First-principles data

Formula; Symmetry; Case; Functional; Spin population summed over all B atoms [electrons]; Spin population summed over all N atoms [electrons]; Spin population summed over all Si atoms [electrons]
BN; F-43m; Si on B's site next to a vacancy of N, charge 0, spin 1, about C3v symmetry; DFT-HSE06; 1.23; 0.41; 0.36